## RuCu3Al4 (P4/mmm)
r2SCAN+D3(BJ) results
density of states within about 0.4 eV of the Fermi level: 0.322 states/eV per atom

## PtIn5 (C2/m), tin-on-indium substitution (SnIn) (site 3 of 4), 1 of 20 replaced
PBEsol results
density of states within about 0.4 eV of the Fermi level: 0.288 states/eV per atom

## BaLaTe2 (P4/mmm)
HISS results
density of states within about 0.4 eV of the Fermi level: 0.375 states/eV per atom

## γ-MoC, germanium-on-molybdenum substitution (GeMo), 1 of 18 replaced
PBEsol results
density of states within about 0.4 eV of the Fermi level: 0.300 states/eV per atom

## Sr2Au3Sn4Ge (P-4m2)
TASK results
density of states within about 0.4 eV of the Fermi level: 0.285 states/eV per atom

## Rb2KPdF6 (I4/m)
r2SCAN+SOC results
density of states within about 0.4 eV of the Fermi level: 0.286 states/eV per atom

## Y6In2N (Fm-3m), germanium-on-indium substitution (GeIn), 1 of 8 replaced
PBEsol results
density of states within about 0.4 eV of the Fermi level: 0.724 states/eV per atom

## LaAg3Al2 (P6/mmm), silicon-on-aluminum substitution (SiAl), 1 of 12 replaced
r2SCAN+SOC results
density of states within about 0.4 eV of the Fermi level: 0.528 states/eV per atom